{"formula": "bare Cu(111)", "case": "F atom (in F5Mo; bonded to Mo, and to Cu of the surface; F-Mo 2.04 Å, F-surface Cu 2.09 Å; one of 2 alike) of the adsorbed product of the step MoF6 → MoF5* + F*, coverage 1.14 per nm²", "xc": "RPBE ΔSCF on r2SCAN+rVV10 geometries", "remark": "its lab check passed, but had no case like this; may be in another magnetic state; the product may have lower forms", "F 1s core-level binding energy relative to EF (calibrated against one experimental peak) [eV]": 682.99}